Computed values

Formula, Symmetry, Case, Functional, Remark, Result
tetragonal (P42/nmc) HfO2 co-doped with 12.5 at.% Ga and 12.5 at.% Ta (cation basis), -, "stress-free, one quasi-random Hf24Ga4Ta4O64 cell", r²SCAN+rVV10, "the tetragonal cell is distorted, and is tetragonal only on average", mean qB(Ga) 2.02 e; mean qB(Hf) 2.73 e; mean qB(Ta) 3.03 e; mean qB(O) -1.34 e
alpha-quartz SiO2, P3_221, "vacancy–S defect pair (V_O–S_O), net spin 1 μB at charge +1 and 0 μB at charge 0, in a metastable form at charge +1", r2SCAN, one charge is never the lowest (negative U); such values missed their lab check, "lattice relaxation energy in charge state +1, starting from the relaxed structure of charge state 0 0.84 eV; Huang–Rhys factor in charge state +1, starting from the geometry of charge state 0 16; accepting-mode phonon energy ħΩ for charge state +1, along the +1/0 configuration coordinate 37 meV; lattice relaxation energy in charge state 0, starting from the relaxed structure of charge state +1 1.01 eV; Huang–Rhys factor in charge state 0, starting from the geometry of charge state +1 18; accepting-mode phonon energy ħΩ for charge state 0, along the +1/0 configuration coordinate 43 meV"
wurtzite AlN, P63mc, "O on N's site next to a vacancy of Al, charge -1, spin 1/2, about C1 symmetry, nucleus: Al with 4 N at 1.87 to 1.90 Å, 1.87 Å from the atom with the most spin", HSE06, the isotropic part lacks core polarization, isotropic component of the aluminum-27 hyperfine interaction -28.4 MHz; ²⁷Al anisotropic hyperfine constant b (A∥ = a + 2b) 0.99 MHz
BCl3 on hydroxylated β-Ga2O3(010) carrying 5.8 on-top and 5.8 bridging OH groups per square nanometre, -, "coverage 0.73 per nm², intact", RPBE-D3//r²SCAN+rVV10, not checked against measurements; a bond of the surface opens, "electronic adsorption energy ΔE_ads, exothermic negative -1.07 eV"
TaN, Fm-3m, "in shear on (110) along [1-10], other stresses relaxed", r2SCAN, "this method missed its lab check; in r2SCAN the structure is unstable, or nearly so, even before it's strained; earlier instabilities weren't tested", ideal shear strength (first maximum of the true stress) 23.0 GPa; normalized ideal shear strength τ_max/G 0.074
amorphous InGaZnO4 with a low mass density of 5.53 g cm⁻³, -, "H atom (neighbours In at 1.91 Å (which has 5 O), In at 2.02 Å (5 O), Zn at 2.18 Å (4 O); nearest O at 2.42 and 2.54 Å) at interstitial H (charge -1; as H on metal; nearest metals In at 1.9 Å, In at 2.0 Å, Zn at 2.2 Å, Ga at 3.2 Å and Zn at 3.3 Å)", LAK on r²SCAN geometries, "such values missed their lab check, which had only other elements; a learned potential made the glass; usually not the lowest form at this charge; the sign means little, as η is near 1", C_Q(²H) 0.034 MHz; EFG tensor asymmetry 0.91
Zn-Si co-doped wurtzite GaN with 16.7% Zn and 16.7% Si on the cation sites, -, "(0001) film at +2% biaxial strain, one quasi-random Ga32Zn8Si8N48 cell", r²SCAN+rVV10, not checked against measurements, square of the thickness-mode electromechanical coupling factor kt 2.8 %
amorphous In-Ga-Zn-O (In:Ga:Zn = 5:1:3), -, "O atom (bonded to 3 In and 1 Ga; 3.21 Å from the defect) at interstitial H (charge +1; as a hydroxyl; nearest metals Zn at 2.4 Å, In at 2.7 Å, In at 2.9 Å, In at 2.9 Å and In at 2.9 Å)", r2SCAN, "not checked against measurements; a learned potential made the glass; includes a lasting rearrangement of the glass; without the cell's charged background, about 0.2 eV higher per unit of positive charge; with the core hole its sign may differ", "O 1s binding energy shift in the initial-state approximation, relative to the O mean in the pristine film -0.07 eV; ΔEB(O 1s, initial state) with respect to the same site in the defect-free cell -0.09 eV"
"aqueous cleavage of the Ga-O bond of Ga(OH)2(H2O)-OZn(OH)(H2O)2 (a cluster model of an oxide of In, Ga, Zn or Sn, such as IGZO or ITO) by H2O2 (keeping its O-O bond)", -, "3 further explicit waters, etchant at 1 mol/L, a path on which the metal first binds the new group", ωB97M-V/SMD//B3LYP-D4, "this method missed its lab check; the metal has fewer neighbors than in many solids, so may react far more easily than its film; the metal may hold too few waters; ωB97M-V's barriers on metals are below measured ones; forms with a further bridge, which can be much lower, were left out", gas-phase electronic contribution to ΔG‡ at 25 °C 208.5 kJ/mol; implicit solvation contribution to the free energy barrier at 25 °C -147.5 kJ/mol; zero-point component ΔE_ZPE of the Gibbs activation energy at 25 °C -9.2 kJ/mol; thermal enthalpy term ΔH‡_therm of the Gibbs energy of activation at 25 °C 4.1 kJ/mol; entropy correction (-TΔS) to the Gibbs activation energy at 25 °C -10.3 kJ/mol
CuAu-type InGaAs2, -, "Si incorporated on the In sublattice (Si_In), In and Ga in alternate (001) planes (the real alloy is mostly random), charge +1", r2SCAN, -, mean Bader charge on 4 As atoms at 2.4 Å from the defect centre -0.74 e; mean Bader charge on 4 In atoms at 4.1 Å from the defect centre 0.71 e; mean Bader charge on 7 Ga atoms at 4.1 Å from the defect centre 0.68 e
dissociative ionization of gaseous BaS by electron impact to form Ba⁺ + S + 2 e⁻, -, -, r²SCAN-D4//ωB97X-D3(BJ), not checked against measurements, 0 K thermochemical threshold energy 9.91 eV
hydrogen-terminated germanium (110) with one Ge-H bond per top-layer atom, -, "etch step (*Ge)(*GeH)2GeH + HCl(g) → (*Ge)(*GeH)GeHCl + *GeH2 (HCl breaking the Ge-Ge chain bond), 1.36 nm² cell", r²SCAN+rVV10, "its k-points omit Γ, so the gap may be too wide", "computed E_gap (thin slab, incl. surface states, before reaction) 2.13 eV; computed band gap of the thin slab at the transition state, including surface states 1.67 eV; computed energy gap Eg of the thin slab with its surface states after reaction, before product desorption 2.05 eV"
adsorbate-free Cu(111), -, "C atom (bonded to 3 F and C) of intact adsorbed CF3COOH, coverage 1.14 per nm²", r²SCAN ΔSCF on r²SCAN+rVV10 geometries, "its lab check passed, but had no case like this; a charge-transfer final state, so the main line may lie higher", "C 1s BE (vs. EF, one-point calibration to experiment) 292.48 eV"
4H-SiC, P6_3mc, "Bi incorporated on the C sublattice (Bi_C), 4H polytype, hexagonal (h) C site, charge +1, no free-carrier scattering, 1e20 defects/cm³", HSE06 (partly with r²SCAN force constants) + T-matrix and Boltzmann transport, "the same calculation in r2SCAN missed its lab check on dopants that give free carriers; the defect's scattering is probably a little low; from a small supercell, whose images affect the defect strongly", mean phonon-defect scattering rate at 2 THz (force-constant perturbation only) 0.11 ns⁻¹; mean phonon-defect scattering rate at 3 THz (force-constant perturbation only) 0.60 ns⁻¹; mean phonon-defect scattering rate at 4 THz (force-constant perturbation only) 2.1 ns⁻¹; mean phonon-defect scattering rate at 6 THz (force-constant perturbation only) 19 ns⁻¹; mean phonon-defect scattering rate at 8 THz (force-constant perturbation only) 190 ns⁻¹; mean phonon-defect scattering rate at 12 THz (force-constant perturbation only) 99 ns⁻¹
elementary step SiH2N(CH3)2* + * → N(CH3)2* + SiH2* on Mo(110), -, -, r²SCAN+rVV10//rev-vdW-DF2, the same calculation in rev-vdW-DF2 missed its lab check, "intrinsic activation energy of the surface step, from the adsorbed reactant 0.46 eV"
Al-terminated CsCl-type NiAl(100) under a thin melt-quenched Al2O3 layer, -, "layer of 50 atoms per nm², mean of 2 samples, 131 Å² surface cell", r2SCAN, not checked against measurements; a learned potential made the layer, share of surface-reflected electrons that conserve k∥ 0.35; R_inter (fraction of electrons reflected into another band) 0.11
vacant O site in amorphous In–Ga oxide (In:Ga = 1:2), -, "mean over samples, Fermi level at the conduction band minimum, against ½O2", r2SCAN, a learned potential made the glass; not checked against measurements, "E_f + Em (lowest formation energy, long-range migration barrier), q = +2 3.59 eV"
interstitial O at the L1_2 Al3Sc Σ5 (210)[001] symmetric tilt grain boundary, -, 0.89 solute atoms per nm², r2SCAN, -, "nearest-neighbour O–Al spacing (minimum) 1.83 angstrom; nearest-neighbour O–Sc spacing (minimum) 2.20 angstrom; increase in normal expansion over the pure, solute-free grain boundary 0.05 angstrom"
Ga DB backed by three N atoms near the Al0.25Ga0.75N(0001)/Al2O3 interface, -, "0.9 Å into the Al0.25Ga0.75N from interface 1, the Ga face, (0001), of Al0.25Ga0.75N against Al2O3, total charge 0, reaction: Ga• + H2 → Ga-H + H", r²SCAN + harmonic transition-state theory, one path at one site in one model; only H's modes are counted; no tunnelling; not checked against measurements, factor by which the forward reaction is faster with hydrogen than with deuterium at 125 °C 4.7; factor by which the forward reaction is faster with hydrogen than with deuterium at 400 °C 2.8
clean Si(001)-(2×1) surface with a nearby Ga atom in the nearest equivalent top site without a bond to the reaction site, -, "reaction AsH3(g) → AsH2* + H* (dissociative adsorption) at the two atoms of one dimer (bare Si and bare Si), 2.36 nm² cell", transition-state theory on HSE06-D3(BJ)//r²SCAN+rVV10, r2SCAN+rVV10 missed its lab check on barriers, "log10 of the reaction rate per free site in s⁻¹ from the gas at 1 Torr and 800 °C 4.5; log10 of the reaction rate per free site in s⁻¹ from the gas at 1 Torr and 1000 °C 4.3; log10[k(400 °C)/s⁻¹], starting from the adsorbed state 8.6; log10[k(600 °C)/s⁻¹], starting from the adsorbed state 9.5; log10[k(800 °C)/s⁻¹], starting from the adsorbed state 10.1; log10[k(1000 °C)/s⁻¹], starting from the adsorbed state 10.5"
clean ruthenium (0001) surface, -, "HfCl4 adsorbed on a full inhibitor layer of diethyl disulfide (bound by Et2S2 → 2 C2H5S*; 2.5 per nm²), less one molecule per cell,, 1.57 nm² cell, gas at 10 Pa", transition-state theory on optB88-vdW//r²SCAN+rVV10, not checked against measurements; with estimated vibrations, "common logarithm of the fraction of sites occupied by the intact molecule at equilibrium at 250 °C, disregarding reactions 0.0"
a-InZnO (In:Zn = 1:3), -, "Zn atom (bonded to 4 O; 3.98 Å from the defect) at an O vacancy holding two H (charge +2; as one H on metal and a hydroxyl; the missing O was bonded to 1 In and 3 Zn; nearest metals Zn at 2.0 Å, Zn at 2.3 Å, Zn at 2.4 Å, In at 2.4 Å and Zn at 3.2 Å)", r2SCAN, "not checked against measurements; a learned potential made the glass; without the cell's charged background, about 0.2 eV higher per unit of positive charge; with the core hole its sign may differ", "Zn 1s binding energy shift in the initial-state approximation, relative to the Zn mean in the pristine film 0.35 eV; ΔEB(Zn 1s, initial state) with respect to the same site in the defect-free cell 0.50 eV"
co-substituted Mg_Al–O_N pair at the 180° (11-20) DW in wurtzite-phase AlN, -, "the armchair inversion boundary, charge 0, defect at (0.333, 0.667, 0) and (-0.333, 0.333, 0) of the non-polar parent's cell, one defect per 107 Å² of wall", LDA on r²SCAN+rVV10 geometries, not checked against measurements, "binding energy of the defect to the domain wall, positive for attraction 0.110 eV; absolute domain-to-domain energy difference of the defect 0.000 eV"
a-SiO_x with x = 1.5 (simulation cell: Si44O66), -, "reaction Si-Si + HF → Si-F + H-Si of one molecule with one Si-Si bond, at one 2.34 Å bond picked as typical, with the attacked Si bonded to 2 O and 2 Si, and the leaving Si to 4 Si at angles of 96°, 97° and 104° to the bond", r²SCAN on r²SCAN+rVV10 geometries, the same calculation in r2SCAN+rVV10 missed its lab check on reaction energies; the glass is a bond-switching model, "reaction energy ΔE referenced to the isolated molecule and the bare glass, negative if favorable -0.71 eV"
bare anatase TiO2(101), -, "ordered monolayer of the thiol C12H23F3S (R-SH → RS* + H*, R = 12,12,12-trifluorododecyl, H* on a surface anion), 3.45 molecules per nm², 2 per cell", optB88-vdW on rev-vdW-DF2 geometries, "this kind of calculation missed its lab check; such changes were mostly too negative; protons moved, so the layer isn't quite the equation's product", coating-induced vacuum level shift without band bending -0.37 eV
Cl adatom on Pt(111), -, -, transition-state theory on RPBE with r²SCAN+rVV10's prefactor, "the same calculation in r2SCAN+rVV10 missed its lab check on barriers; only a scale, as the barrier is under 3 kT", single-path hopping rate in the most favourable direction at 400 °C 6.1e+11 s⁻¹
ferroelectric Pca2_1 HfO2(001) film sandwiched between Ru(0001) electrodes under short-circuit conditions, -, "8 cation planes thick, hcp Ru strained to fit the film, abrupt single-domain model, polarization counted from cubic fluorite", RPBE on r²SCAN+rVV10 geometries, the same calculation in HSE06 missed its lab check; the electrode is strained by up to 6.4%, electron Schottky barrier height with polarization pointing away from the interface 2.31 eV; electron barrier height for polarization directed toward the interface 2.51 eV; p-type Schottky barrier with polarisation pointing away from the interface 2.29 eV; hole Schottky barrier height with polarization pointing toward the interface 2.09 eV
Al(CH3CH(CH2)CH3)2(Me-amd) adsorbed on Al-terminated RuAl(100), -, "Me-amd: N,N'-dimethylacetamidinate", rev-vdW-DF2, this method missed its lab check, "adsorbate binding energy (negative = attractive) -1.86 eV; ΔE_form (ref. Al(s), CH4(g), NH3(g), H2(g)) 6.58 eV"
adsorbate-free Ni(100), -, surface Ni atom (bonded to 12 Ni; 1.7 Å below the surface's top heavy atom; one of 16 alike), r²SCAN on r²SCAN+rVV10 geometries, -, "Bader atomic charge q(Ni) in the electronic ground state 0.01 e; final-state Bader charge of Ni, including the core-hole charge 0.17 e; ground-state spin moment on the nickel atom 0.75 μ_B; local spin magnetic moment on Ni in the core-hole state -0.04 μ_B"
RhGe4, P3_121, r2SCAN structure, PBEsol + Boltzmann transport with a constant mean free path, not checked against measurements, "transverse ordinary magnetoresistance Δρ/ρ0 (three-axis mean, B × mean free path = 100 T·nm) 2.1 %; transverse ordinary magnetoresistance Δρ/ρ0 (three-axis mean, B × mean free path = 1000 T·nm) 73 %; ordinary (orbital) longitudinal magnetoresistance averaged over three axes at a field–mean-free-path product of 100 T nm 1.3 %; ordinary (orbital) longitudinal magnetoresistance averaged over three axes at a field–mean-free-path product of 1000 T nm 40 %"
amorphous HfO2 surface with an OH density of 6.7 nm⁻², -, "reaction Hf(NMe2)4 → HfC8H24N4(H)* (in which the surface's O-H bond parts, with what it took from the surface in brackets; Hf(NMe2)4 = tetrakis(dimethylamido)hafnium) at a full inhibitor layer of hexanethiol (bound by HexSH + OH* → C6H13S* + H2O; 4.2 per nm²), less one molecule per cell,, 1.19 nm² cell", rev-vdW-DF2//r²SCAN+rVV10, "not checked against measurements; from a constrained structure, not a true saddle; one patch of a glass that a learned potential made; the reference layer relaxed to a lower form; the top may be a constrained point on the way into the layer", "ETS relative to the separated reactants -0.31 eV; shift of the transition-state energy by the inhibitor, inhibited less uninhibited surface, each at its best site 1.57 eV"
hexagonal La2O3, P-3m1, P on La's site, DD-RSH-CAM, -, nearest-neighbor P-O distance (charge state +2) 1.53 angstrom; phosphorus displacement from the lattice site in the +2 charge state 0.86 angstrom; nearest-neighbor P-O distance (charge state 0) 1.62 angstrom; phosphorus displacement from the lattice site in the 0 charge state 0.13 angstrom